crystal	symmetry	theory	result
Nb4SiSb2	I4/mcm, tetragonal	r²SCAN	median-to-maximum ratio of the plasma frequencies along the three principal axes 0.68; planar-surface α_s 46 %; visible light transmittance of a film 10 nm thick 20 %; LSPR quality factor −ε′/ε″ (λ = 532 nm) 0.00; reflectivity R(λ = 532 nm) 53 %; reflectance difference between polarizations at 532 nm 4 points
Y3N2F2	Cmcm, orthorhombic	r2SCAN+D4	median-to-maximum ratio of the plasma frequencies along the three principal axes 0.50; planar-surface α_s 76 %
La2Pd3Si5	Ibam, orthorhombic	r²SCAN	median-to-maximum ratio of the plasma frequencies along the three principal axes 0.79; planar-surface α_s 45 %; visible light transmittance of a film 10 nm thick 26 %; LSPR quality factor −ε′/ε″ (λ = 250 nm) 0.08; reflectivity R(λ = 250 nm) 41 %; reflectance difference between polarizations at 250 nm 4 points
Li3SnGe2	I4_1/a, tetragonal	r²SCAN	median-to-maximum ratio of the plasma frequencies along the three principal axes 1; planar-surface α_s 49 %; visible light transmittance of a film 10 nm thick 22 %; LSPR quality factor −ε′/ε″ (λ = 633 nm) 0.00; reflectivity R(λ = 633 nm) 52 %; reflectance difference between polarizations at 633 nm 12 points
Li2Cu5Zn5	P3m1, trigonal	r²SCAN	median-to-maximum ratio of the plasma frequencies along the three principal axes 1; planar-surface α_s 16 %; visible light transmittance of a film 10 nm thick 54 %; LSPR quality factor −ε′/ε″ (λ = 532 nm) 3.01; reflectivity R(λ = 532 nm) 83 %; reflectance difference between polarizations at 532 nm 4 points
Sc3Al17N17	P3m1, trigonal	r²SCAN	median-to-maximum ratio of the plasma frequencies along the three principal axes 1; planar-surface α_s 75 %; visible light transmittance of a film 200 nm thick 7 %; LSPR quality factor −ε′/ε″ (λ = 555 nm) 0.00; reflectivity R(λ = 555 nm) 16 %; reflectance difference between polarizations at 555 nm 9 points
Mg4Pd3Cu	Im-3m, cubic	r²SCAN	median-to-maximum ratio of the plasma frequencies along the three principal axes 1; planar-surface α_s 20 %; visible light transmittance of a film 10 nm thick 47 %; LSPR quality factor −ε′/ε″ (λ = 633 nm) 2.26; reflectivity R(λ = 633 nm) 80 %; reflectance difference between polarizations at 633 nm 0 points
MnSb7	R-3m	r²SCAN	median-to-maximum ratio of the plasma frequencies along the three principal axes 0.86; planar-surface α_s 15 %; visible light transmittance of a film 10 nm thick 13 %; LSPR quality factor −ε′/ε″ (λ = 633 nm) 1.59; reflectivity R(λ = 633 nm) 85 %; reflectance difference between polarizations at 633 nm 2 points
Sc4CN3	Pm-3m, cubic	r²SCAN	median-to-maximum ratio of the plasma frequencies along the three principal axes 1; planar-surface α_s 60 %; visible light transmittance of a film 10 nm thick 59 %; LSPR quality factor −ε′/ε″ (λ = 633 nm) 0.00; reflectivity R(λ = 633 nm) 24 %; reflectance difference between polarizations at 633 nm 0 points
VRuRh5Ir	Immm, orthorhombic	r²SCAN	median-to-maximum ratio of the plasma frequencies along the three principal axes 0.99; planar-surface α_s 22 %; visible light transmittance of a film 10 nm thick 8 %; LSPR quality factor −ε′/ε″ (λ = 633 nm) 0.56; reflectivity R(λ = 633 nm) 76 %; reflectance difference between polarizations at 633 nm 2 points
Sc2C3	I-43d, cubic	r²SCAN	median-to-maximum ratio of the plasma frequencies along the three principal axes 1; planar-surface α_s 43 %; visible light transmittance of a film 10 nm thick 37 %; LSPR quality factor −ε′/ε″ (λ = 633 nm) 0.51; reflectivity R(λ = 633 nm) 61 %; reflectance difference between polarizations at 633 nm 0 points
Ca2Al3Zr14N19	R3m, rhombohedral	r²SCAN	median-to-maximum ratio of the plasma frequencies along the three principal axes 1; planar-surface α_s 51 %; visible light transmittance of a film 10 nm thick 40 %; LSPR quality factor −ε′/ε″ (λ = 800 nm) 0.00; reflectivity R(λ = 800 nm) 56 %; reflectance difference between polarizations at 800 nm 10 points
divanadium hydride	P4_2/mnm, tetragonal	r²SCAN	median-to-maximum ratio of the plasma frequencies along the three principal axes 0.80; planar-surface α_s 40 %; visible light transmittance of a film 10 nm thick 19 %; LSPR quality factor −ε′/ε″ (λ = 633 nm) 0.00; reflectivity R(λ = 633 nm) 56 %; reflectance difference between polarizations at 633 nm 3 points
MgGa	P42/mnm	r²SCAN	median-to-maximum ratio of the plasma frequencies along the three principal axes 1; planar-surface α_s 25 %; visible light transmittance of a film 10 nm thick 17 %; LSPR quality factor −ε′/ε″ (λ = 532 nm) 0.98; reflectivity R(λ = 532 nm) 74 %; reflectance difference between polarizations at 532 nm 5 points